Computed values

Compound & Case & Method & Remark & Result \\
\hline
the reaction N2H4* → NH2NH* + H* on Ir(111) precovered with 1.2 (MeCp) per nm² & 1.61 nm² cell & RPBE//rev-vdW-DF2 & not checked against measurements & reaction energy at infinite separation of the adsorbed species 0.13 eV \\
fluorosilicate glass (SiOF) with 7% F (modelled as Si36F8O68) & reaction Si-F + HF → Si-F + HF of one molecule with one Si-F bond, mean over 3 typical bonds & PBE0-D3(BJ) on r2SCAN+rVV10 geometries & the same calculation in r2SCAN+rVV10 missed its lab check on reaction energies; the glass is a bond-switching model; an exchange, so it measures only a rearrangement of the glass & reaction energy ΔE (from the isolated molecule and bare glass, byproduct released as gas, negative if favorable) 0.00 eV \\
pristine (100) surface of TiN & reaction HBpin → C6H12BO2* + H* (by C-H scission, on the surface's metal atoms; HBpin = pinacolborane), 1.16 nm² supercell & r2SCAN+rVV10 & not checked against measurements & ΔE_rxn (separated reactants → adsorbed products, surface annealed) -0.32 eV \\
amorphous SiN:H containing 20 at.% hydrogen (modeled as Si44N62H26) & reaction Si-H + CH3OH → Si-OCH3 + H2 of one molecule with one Si-H bond, lowest value found among bonds of this type & r2SCAN+rVV10 & this method missed its lab check on reaction energies; the glass is a bond-switching model & reaction energy ΔE (from the isolated molecule and bare glass, byproduct released as gas, negative if favorable) -1.57 eV \\
methylated amorphous SiO2 as a model for SiOCH, with 2.8 Si–CH3 nm⁻² and 1.4 OH nm⁻² & reaction O-[C3H9Si]* + CoCp2 → O-Co(C5H5)* + [C3H9Si]C5H5 (CoCp2 = bis(cyclopentadienyl)cobalt) at a full inhibitor layer of (dimethylamino)trimethylsilane (bound by SiMe3(NMe2) + H* → SiC3H9* + C2H7N; 0.7 per nm²), 1.45 nm² supercell & optB88-vdW//r2SCAN+rVV10 & not checked against measurements; one patch of a glass that a learned potential made; the slab may have a lower form & ΔE_rxn (separated reactants → adsorbed products) 1.02 eV \\
elementary step Ni(CH2CHCH2)2* + * → Ni(CH2CHCH2)(CH2CCH2)* + H* on NiSi2(111) with Si termination & - & RPBE//rev-vdW-DF2 & this method puts whole depositions too far uphill & reaction energy at infinite separation of the adsorbed species 0.28 eV \\
hydrogenated amorphous silicon carbonitride (SiCN:H) with 39% H (modelled as Si36N22C28H54) & reaction Si-H + H2O → Si-OH + H2 of one molecule with one Si-H bond, lowest found in a search over such bonds & PBE0-D3(BJ) on r2SCAN+rVV10 geometries & the same calculation in r2SCAN+rVV10 missed its lab check on reaction energies; the glass is a bond-switching model & reaction energy ΔE (from the isolated molecule and bare glass, byproduct released as gas, negative if favorable) -1.13 eV \\
reaction MoO2Cl2* + Si* → MoO2Cl* + SiCl* on Si-terminated tetragonal MoSi2(112) & - & r2SCAN+rVV10//rev-vdW-DF2 & this method puts whole depositions too far uphill; the surface itself rearranges & reaction energy at infinite separation of the adsorbed species -0.73 eV \\
reaction AlH2(dmap)* → AlH(dmap)* + H* on Al/Ni-terminated NiAl(110) & dmap: 1-dimethylamino-2-propoxide & r2SCAN+rVV10//rev-vdW-DF2 & this method puts whole depositions too far uphill & reaction energy at infinite separation of the adsorbed species -0.28 eV \\
C–C bond cleavage in star-shaped C4* to give CCC* + C* on the Si-terminated CoSi2(111) surface & star-C4: three bare carbon atoms around a fourth & RPBE//rev-vdW-DF2 & not checked against measurements; the surface itself rearranges & reaction energy at infinite separation of the adsorbed species 0.25 eV \\
the reaction CHC(O)CH2O* → CHC(O)CHO* + H* on Cu(111) & - & rev-vdW-DF2 & not checked against measurements & reaction energy at infinite separation of the adsorbed species 0.27 eV \\
vitreous Al2O3 & reaction Al-O + H2O → Al-OH + H-O of one molecule with one Al-O bond, for cleavage of one 1.72 Å bond selected for a low transition-state energy, where the attacked Al has 4 O neighbors and the departing O has 3 Al neighbors, with angles of 127° and 148° to the bond at that O & rev-vdW-DF2 on r2SCAN+rVV10 geometries & the same calculation in r2SCAN+rVV10 missed its lab check on reaction energies; a learned potential made the glass; other bonds change too; the search is unsure in glasses with a metal; the attacked bond doesn't fully break; includes a lasting rearrangement of the glass & energy change on reaction, starting from the free gas and the gas-free glass (negative when favoured) -0.57 eV \\
(0001) surface of β-Si3N4 terminated by NH2 (6.0 nm⁻²) and NH (6.0 nm⁻²) & etch step (*N)2SiF2 + HCOOH(g) → (*N)SiF2(OCHO) + *NH (HCOOH breaking the Si-N back bond; once the site has reacted with 1 HF; the site also has a dative bond to *NH2), 1.50 nm² surface cell & HSE06-D3(BJ)//r2SCAN+rVV10 & not checked against measurements; other bonds change too & reaction energy ΔE_r (product relative to isolated reactants) -0.63 eV; reaction energy at the most favourable site found (product relative to separated reactants) -0.95 eV \\
loss of one N atom from adsorbed CH2N to the Ru(0001) surface, leaving CH2* and N* & - & optB88-vdW//rev-vdW-DF2 & not checked against measurements & reaction energy at infinite separation of the adsorbed species -0.31 eV \\
the reaction Ta(NH3)Cl2* → Ta(NH2)Cl2* + H* on N-terminated ε-TaN(10-11) & - & r2SCAN+rVV10//rev-vdW-DF2 & this method puts whole depositions too far uphill & reaction energy at infinite separation of the adsorbed species -1.47 eV \\
decomposition SiH3* → SiH2* + H* over MnP-structured RhSi (011), Si termination, axes b < a < c & - & optB88-vdW//rev-vdW-DF2 & not checked against measurements & reaction energy at infinite separation of the adsorbed species -0.14 eV \\
the reaction BCl3* → BCl2* + Cl* on Co(0001) & - & optB88-vdW//rev-vdW-DF2 & not checked against measurements & reaction energy at infinite separation of the adsorbed species -0.55 eV \\
reaction AlCpCl2* → AlCpCl* + Cl* on Al/Sc-terminated Al3Sc(111) & - & RPBE//rev-vdW-DF2 & this method puts whole depositions too far uphill & reaction energy at infinite separation of the adsorbed species -0.14 eV \\
wurtzite CoO(0001) with 5.7 bridging OH per nm² (a model of native cobalt oxide) & reaction O-H* + hexyne → O-(hexyne·H)* (hexyne = 3-hexyne), 1.40 nm² supercell & HSE06-D3(BJ)//r2SCAN+rVV10 & not checked against measurements & ΔE_rxn (separated reactants → adsorbed products, surface annealed) -1.75 eV \\
bare Mo(110) surface & etch step CCl4(g) → CCl (on 3 Mo) + 3 Cl (each on 3 Mo) (CCl4 breaking its C-Cl bond), 1.12 nm² surface cell & rev-vdW-DF2//r2SCAN+rVV10 & not checked against measurements & ΔE from the separated reactants to the product -8.84 eV \\
elementary step SiCl2CH2CHCH2* → CH2CHCH2* + SiCl2* on Ni-terminated δ-phase Ni2Si(100) (b < a < c setting) & - & r2SCAN+rVV10//rev-vdW-DF2 & not checked against measurements & reaction energy at infinite separation of the adsorbed species 0.30 eV \\
the reaction H2* + Cl* → HCl* + H* on Al-terminated γ-TiAl(110) & - & RPBE//rev-vdW-DF2 & not checked against measurements & reaction energy at infinite separation of the adsorbed species 0.60 eV \\
the reaction CF2CCHC(CF2)O* → CFCCHC(CF2)O* + F* on Al-terminated θ-CuAl2(001) & - & rev-vdW-DF2 & not checked against measurements & reaction energy at infinite separation of the adsorbed species -1.93 eV \\
the reaction CH3NCH2CHN(CH3)CH3* → CH3NCH2CHN(CH2)CH3* + H* on Ni/Si-terminated NiSi(111) & - & r2SCAN+rVV10//rev-vdW-DF2 & not checked against measurements & reaction energy at infinite separation of the adsorbed species -0.33 eV \\